DFT results

P substituting for S (next to 2 Sn and 1 Zr) in a sheet of ZrSnS2Te2 (1 in 12) was studied in DFT (r2SCAN), where its substitution energy equals 1.65 eV.